crystal & symmetry & case & method & remark & vacuum work function [eV] \\
\hline
CoNi$_{3}$(11$\bar{2}$0) slab & R$\bar{3}$m, rhombohedral & 4.9 Å film & DFT-HSE06 & doubtful & 4.1 \\
BaPtZnIn & R3m & (11-20) surface, 9.0 Å film & r2SCAN+SOC & - & 3.2 \\